Q: What does HSE06 on r2SCAN+rVV10 geometries give for wurtzite Al0.67Sc0.33N alloyed with Ti at 4.17% of the metal sites and C at 4.17% of the non-metal sites (stress-free, one quasi-random Al30Sc16Ti2C2N46 cell, lowest unconstrained path found for polarization reversal in 48 formula units)?
A: The calculated bandgap (at the transition state) is 2.22 eV.

Q: What does detailed balance with unit sticking on optB88-vdW//rev-vdW-DF2 give for Al(CH3O)Cl2(ads) on Al3Ta(110) with Al termination (remark: the same calculation in rev-vdW-DF2 missed its lab check on binding energies)?
A: The log10 k_des(200 °C) in s⁻¹ is -11.7, the log10 k_des(300 °C) in s⁻¹ is -6.6 and the log10 k_des(400 °C) in s⁻¹ is -3.1.

Task: estimate the r2SCAN result for an unsupported nanowire of diameter 0.62 nm with its axis along [110], made of CuAl2 (copper dialuminide) (space group I4/mcm, no. 140) (18 atoms per repeat, as Al12Cu6, 300 K, current along the wire) (remark: not checked against measurements; magnetic here, unlike the bulk, perhaps spuriously; another spin state competes).
Answer: ballistic conductance G_b with E_F shifted by -0.2 eV 3.71 G₀, ballistic conductance G_b with E_F shifted by -0.1 eV 4.49 G₀, ballistic conductance G_b with E_F shifted by +0.1 eV 5.36 G₀ and ballistic conductance G_b with E_F shifted by +0.2 eV 5.67 G₀

Task: estimate the r2SCAN + transition-state theory result for oxygen vacancy point defect in non-crystalline Ga2O3 (180-atom sample no. 2) (remark: a learned potential made the glass; not checked against measurements).
Answer: log10 D (cm²/s) at 100 °C, E_F at the CBM, with trapping in charge state 0 -26.6, log10 D (cm²/s) at 200 °C, E_F at the CBM, with trapping in charge state 0 -21.2, log10 D (cm²/s) at 300 °C, E_F at the CBM, with trapping in charge state 0 -17.8 and log10 D (cm²/s) at 400 °C, E_F at the CBM, with trapping in charge state 0 -15.5

Q: What does r2SCAN on r2SCAN+rVV10 geometries give for a C atom (bonded to O and Cr, and to 2 Ru and Al of the surface; one of 4 alike) of intact adsorbed Cr(CO)6 on bare (110) face of RuAl (coverage 1.00 per nm²) (remark: at best metastable, as a reacted form is lower)?
A: The ground-state q_Bader(C) is 0.26 e, the net Bader charge of the core-ionized carbon atom, core-hole charge included is -0.37 e and the screening electrons gained by the adsorbate with the core hole (Bader count, which overstates charge transfer) is 1.05.

Q: What does RPBE//rev-vdW-DF2 give for the reaction NH3* → NH2* + H* on Ru(0001) precovered with 1.3 (EtCp) per nm² (1.59 nm² cell)?
A: The E_a from the adsorbed reactant is 1.45 eV and the reverse activation barrier from the separately adsorbed products is 1.51 eV.

Task: estimate the rev-vdW-DF2 result for the (100) facet of HfN, Hf/N-terminated, with adsorbed Hf atoms (1.03 nm² cell) (remark: not checked against measurements; the program warned about an electronic state).
Answer: mean formation energy per adsorbate at 1.0 per nm², against Hf(s) 2.29 eV, mean formation energy per adsorbate at 9.7 per nm², against Hf(s) 0.05 eV and mean formation energy per adsorbate at 12.7 per nm², against Hf(s) 0.25 eV

Task: estimate the a collision-limit estimate on PBE0-D3(BJ) result for the gas-phase reaction TiCp2(NMe2)2 → TiCp2(NMe2) + NMe2 (remark: not checked against measurements).
Answer: log10 of the upper limit to the high-pressure-limit rate constant (s⁻¹) at 200 °C 2.4, log10 of the upper limit to the high-pressure-limit rate constant (s⁻¹) at 300 °C 5.5 and log10 of the upper limit to the high-pressure-limit rate constant (s⁻¹) at 400 °C 7.6

Task: estimate the ωB97X-D3(BJ) result for MoOF4 + SiH4 → MoO(SiH3)F3 + HF (silylation, gas phase).
Answer: r_Mo–Si (new bond in product 1) 2.55 angstrom, Mayer bond index for the Mo-Si bond formed in the first product 0.92, Hirshfeld charge of Mo in the first product 0.92 e, H-F distance (new bond, second product) 0.93 angstrom and second-product Mayer bond order for the newly created H–F bond 0.97

Q: What does transition-state theory on ωB97M(2)//ωB97M-V give for the gas-phase reaction BiH2I → BiH + HI (remark: not checked against measurements; the products need a change of spin)?
A: The log10(k∞/s⁻¹) at 200 °C is -1.7, the log10(k∞/s⁻¹) at 300 °C is 1.0 and the log10(k∞/s⁻¹) at 400 °C is 3.0.

Q: What does r2SCAN give for Mg_B in BN (boron nitride) (space group F-43m, no. 216) (charge +1, 2 unpaired electrons) (remark: rough, as its spin state depends on the k-points)?
A: The distance of the magnesium atom from its nominal lattice position is 0.01 angstrom.

Q: What does HSE06 (partly with r2SCAN force constants) + T-matrix and Boltzmann transport give for B_N in AlN (aluminum nitride) (charge -2, no free-carrier scattering, 1e20 defects/cm³, averaged over directions) (remark: the same calculation in r2SCAN missed its lab check on dopants that give free carriers; the defect's scattering is probably a little low; the change in the bonds probably reaches beyond the atoms calculated)?
A: The κ_L at 200 K is 294 W m⁻¹ K⁻¹, the κ_L at 400 K is 142 W m⁻¹ K⁻¹ and the κ_L at 600 K is 96.1 W m⁻¹ K⁻¹.